DFT results

Q: What does r²SCAN+rVV10 give for ScHgCsSe3 (Pnma, #62)?
A: The ρ_calc is 5.72 g/cm³, the energy above the convex hull of competing phases is 51 meV/atom and the cohesive energy per atom is 3.61 eV/atom.

Task: estimate the r²SCAN result for BaTlO3 (Imma, #74).
Answer: ρ_calc 8.19 g/cm³, energy above the convex hull of competing phases 150 meV/atom, cohesive energy per atom 4.02 eV/atom and total DOS at the Fermi energy 0.28 per eV per atom